| Compound | Symmetry | Method | Result |
|---|---|---|---|
| La4Ru3C5 | C2/m | r²SCAN | mean atomic volume 18 Å^3/atom |
| SnCo₂Mg₂ | P4/mbm, #127 | r²SCAN | formation energy from the elements 0.1 eV atom⁻¹ |